Calculated properties

crystal & symmetry & theory & result \\
\hline
U2O5 & C2/c & r2SCAN+U shifted to the HSE06 gap & refractive index at long wavelengths 2.06; electronic permittivity 4.23; refractive index at 589 nm 2.11; birefringence at long wavelengths 0.122; birefringence at 589 nm 0.126; Abbe number 29 \\
trigonal RbTlIrF$_{6}$ & P-31c, #163 & r2SCAN shifted to the HSE06 gap & refractive index at long wavelengths 1.69; electronic permittivity 2.86; refractive index at 589 nm 1.85; birefringence at long wavelengths 0.034; birefringence at 589 nm 0.204; onset of direct absorption at 1 per μm 2.14 eV \\